Simulation summary

## amorphous Ti–Si–La–O (21.5 at.% Ti, 8.2 at.% Si, 4.4 at.% La and 65.9 at.% O)
DFT-r2SCAN results
remark: a learned potential made the glass
static dielectric constant: 19.6

## amorphous AsTeSe (atomic ratio As:Te:Se = 40:49.2:10.8)
DFT-HSE06 results
remark: a learned potential made the glass
calculated gap without tail states: 1.49 eV

## amorphous La90Mg10 oxide
DFT-r2SCAN results
remark: a learned potential made the glass
static dielectric constant: 26.3

## amorphous Al–Si–O–N (20.5 at.% Al, 17.4 at.% Si, 55.3 at.% O and 6.8 at.% N)
r2SCAN with HSE06's shift results
remark: a learned potential made the glass
calculated Tauc gap: 5.90 eV
refractive index at 633 nm: 1.638

## amorphous Si–B–Li–O (21.9 at.% Si, 10.6 at.% B, 5.3 at.% Li and 62.3 at.% O)
DFT-r2SCAN results
remark: a learned potential made the glass
static dielectric constant: 4.14

## amorphous Sn27.8Zn8.3O63.9
DFT-r2SCAN results
remark: a learned potential made the glass
static dielectric constant: 14.7

## amorphous Sn76Ga14Zn10 oxide
r2SCAN+rVV10 results
remark: a learned potential made the glass
density: 6.355 g/cm³
Young's modulus: 126 GPa
mean coordination of the cations: 5.57
mean bond length: 2.040 Å
formation energy: -1.76 eV/atom

## amorphous Si–Sr–O (26.2 at.% Si, 10.7 at.% Sr and 63.1 at.% O)
r2SCAN+rVV10 results
remark: a learned potential made the glass
density: 3.007 g/cm³
Young's modulus: 60.5 GPa
mean coordination of the cations: 4.74
mean bond length: 2.013 Å
formation energy: -3.09 eV/atom

## amorphous Zn21.5Sn10.5In10.1O57.8
r2SCAN+rVV10 results
remark: a learned potential made the glass
density: 6.230 g/cm³
Young's modulus: 106 GPa
mean coordination of the cations: 4.97
mean bond length: 2.058 Å
formation energy: -1.67 eV/atom

## amorphous Si–Mg–O–N (32.3 at.% Si, 6.2 at.% Mg, 43.1 at.% O and 18.5 at.% N)
DFT-r2SCAN results
remark: a learned potential made the glass
static dielectric constant: 6.16

## amorphous Hf–Y–O (27.9 at.% Hf, 6.5 at.% Y and 65.6 at.% O)
r2SCAN+rVV10 results
remark: a learned potential made the glass
density: 8.682 g/cm³
Young's modulus: 142 GPa
mean coordination of the cations: 6.45
mean bond length: 2.146 Å
formation energy: -3.76 eV/atom

## amorphous B–Al–O (21.6 at.% B, 18.4 at.% Al and 60 at.% O)
r2SCAN with HSE06's shift results
remark: a learned potential made the glass
calculated Tauc gap: 6.60 eV
refractive index at 633 nm: 1.569

## amorphous Si40B39Zn21 oxide
DFT-r2SCAN results
remark: a learned potential made the glass
static dielectric constant: 5.34

## amorphous Al–Ta–Si–O (13.4 at.% Al, 12.1 at.% Ta, 8.1 at.% Si and 66.4 at.% O)
DFT-r2SCAN results
remark: a learned potential made the glass
formation energy: -2.991 eV/atom

## amorphous SiAsSe (atomic ratio Si:As:Se = 11.5:34:54.5)
a learned potential results
density: 3.817 g/cm³
number density: 32.04 atoms/nm³
mean coordination: 2.58

## amorphous Si–Y–O–N (22.9 at.% Si, 16.6 at.% Y, 39.9 at.% O and 20.6 at.% N)
DFT-HSE06 results
remark: a learned potential made the glass
calculated gap with tail states: 4.18 eV